| formula | symmetry | method | remark | energy relative to the rutile structure [meV/atom] |
|---|---|---|---|---|
| SiO2 (silica) | No. 141 | LDA (VWN) | doubtful: it includes the strain energy of another functional's geometry | 80.77 |
| GeO2 (germanium dioxide) | No. 141 | PW91 | doubtful: it includes the strain energy of another functional's geometry | 73.90 |
| fluorite-type SnO2 | Fm-3m | WC | doubtful: it includes the strain energy of another functional's geometry | 222.0 |